Q: What does HSE06 give for AgInS<sub>2</sub> (100) (Pmn2<sub>1</sub>) (6.2 Å film) (remark: doubtful: it includes the strain energy of another functional's geometry)?
A: The surface energy is 0.31 J/m².

Q: What does r²SCAN give for the (110) surface of Ca3Co4Ga2 (C2/m) (7.6 Å film)?
A: The net magnetic moment is 0.57 μB per atom.

Q: What does PBEsol give for Y<sub>3</sub>PS<sub>2</sub> (P-3m1)?
A: The bulk modulus is 99 GPa.

Task: estimate the vdW-DF-cx result for NaCl-type GaTe (001) (17.4 Å film).
Answer: work function 4.66 eV

Task: estimate the PET-MAD-S 1.6 (machine-learned potential) result for MgHg<sub>2</sub>SeTe<sub>2</sub> (010) (Cm) (4.5 Å film).
Answer: surface energy 0.22 J/m²

Task: estimate the r2SCAN+D3(BJ) result for Y<sub>3</sub>PSe<sub>2</sub> (11-20) (P-3m1) (8.0 Å film).
Answer: density of states within about 0.2 eV of the Fermi level 0.539 states/eV per atom

Task: estimate the LDA result for Al<sub>In</sub> (next to 1 P and 3 Sb) in InGaPSb (Cm) (1 in 9) (remark: doubtful: it includes the strain energy of another functional's geometry).
Answer: substitution energy -0.46 eV

Q: What does HSE06 give for Nb<sub>8</sub>Au (I4/mmm)?
A: The density of states within about 0.2 eV of the Fermi level is 0.706 states/eV per atom.

Task: estimate the r²SCAN result for the (110) surface plane of VO<sub>2</sub>(R) (9.6 Å film).
Answer: work function 5.73 eV
Experiment gives VO2 (P21/c) a work function of 4.81 eV.

Q: What does HSE06 give for neutral Zn<sub>Te</sub> (site 3 of 4) in Cd<sub>5</sub>Zn<sub>2</sub>Se<sub>3</sub>Te<sub>4</sub> (P1) (28-atom cell, from the pure elements) (remark: doubtful: it includes the strain energy of another functional's geometry)?
A: The formation energy is 3.46 eV.

Q: What does PBEsol give for Cd substituting for In in InGa3P3Sb (Pm) (1 in 4) (remark: doubtful)?
A: The substitution energy is 0.51 eV.

Task: estimate the EAM (force field) result for Ag<sub>5</sub>Cu (P4/mmm).
Answer: volume 16.4 Å³ per atom